Compound, Space group, Method, Shear elastic modulus [GPa], Modulus of elasticity [GPa]
ScTcGe2, Immm, DFT-r2SCAN, 89, 222